{"compound": "silver interstitial in hydrogenated silicon nitride glass (SiN:H), 20 at.% hydrogen", "system": "q = -1, ensemble mean over amorphous models, lowest-energy site in each", "method": "DFT-r2SCAN", "remark": "this method missed its lab check; the glass is a bond-switching model", "nearest-neighbour distance from Ag [Å]": 1.84}